Calculated properties

When Lu2N (R-3m, No. 166) is calculated with r2SCAN+SOC, the formation energy is -1.28 eV per atom.
We ran DFT (LDA) on PtNiCu2 (I4/mmm, No. 139) and found that its formation energy is -0.06 eV per atom.
When AlAsS4 (I-4, No. 82) is calculated with r2SCAN+D4, the formation energy is -0.59 eV per atom.
We ran hybrid DFT (HSE06) on Ti2VMoSi4 (Pmm2) (remark: doubtful: it includes the strain energy of another functional's geometry) and found that its formation energy is -0.40 eV per atom.
We ran DFT (r2SCAN) on Ti5VCN5 (P3m1, No. 156) and found that its formation energy is -1.68 eV per atom.
When MgLi2SnS4 (I-42m, No. 121) is calculated with MACE-MPA-0 (machine-learned potential), the formation energy is -1.05 eV per atom.
When Ag2SiS3 (P21/c) is calculated with DFT (PBEsol), the formation energy is -0.39 eV per atom.
When Mo4C3 (Cmmm) is calculated with DFT (r2SCAN), the formation energy is -0.06 eV per atom.
We ran DFT (PBEsol) on In2Al2N3P (Pmm2, No. 25) and found that its formation energy is -0.46 eV per atom.
We ran DFT (r2SCAN) on ordered HfZn0.5Cd0.5 (P4/mmm, No. 123) and found that its formation energy is -0.09 eV per atom.
When Cs3RbMg4Bi4 (I4mm, No. 107) is calculated with DFT (LDA) (remark: doubtful: it includes the strain energy of another functional's geometry), the formation energy is -0.55 eV per atom.
We ran PET-OMAD-S (machine-learned potential) on ordered Ga0.8Al0.2N (R3m, No. 160) and found that its formation energy is -0.78 eV per atom.
When Li4HgN2 (R-3m, No. 166) is calculated with PET-OMAD-S (machine-learned potential), the formation energy is -0.34 eV per atom.
We ran DFT (r2SCAN) on Au4SnSb (C2/m) and found that its formation energy is 0.02 eV per atom.
When Ta2Nb2W4B3C (Cm, No. 8) is calculated with DFT (r2SCAN), the formation energy is -0.33 eV per atom.
We ran DFT (r2SCAN) on Lu2AgP2O (C2/m, No. 12) and found that its formation energy is -1.75 eV per atom.